DFT results

pristine Mo(110), surface Mo atom (bonded to 10 Mo, and to F of the adsorbate; 0.2 Å above the adsorbate-free surface's top heavy atom; one of 3 alike) beside intact adsorbed TiF4, areal coverage of 0.89 per square nanometer by r2SCAN+rVV10 → Mo-Mo bond length (min) 2.67 Å, longest Mo–Mo bond 3.21 Å, molybdenum–fluorine bond distance to the adsorbate 2.12 Å